Simulation summary

Na2AgNbS4 in I-42m / r2SCAN shifted to the HSE06 gap / refractive index at 589 nm (E ⊥ c) 2.76 / refractive index at 589 nm for light polarized along c 2.85
NaBCl4 in I-42m / r2SCAN shifted to the HSE06 gap / refractive index at 589 nm (E ⊥ c) 1.65 / refractive index at 589 nm for light polarized along c 1.66
NaTcCl4 in P-1 / r2SCAN+rVV10 shifted to the HSE06 gap / refractive index approximately perpendicular to (001) at a wavelength of 589 nm 2.13 / refractive index at 589 nm in a direction 27° from the a axis 2.21 / index of refraction at 3° to the b-axis for a wavelength of 589 nm 2.25
C6H10Ag2I2N2S2 in P-1 / r2SCAN+rVV10 shifted to the HSE06 gap / refractive index at 589 nm at 39° to the c axis 2.00 / refractive index at 589 nm in a direction 20° from the a axis 2.19 / refractive index at 589 nm at 53° to the c axis 2.55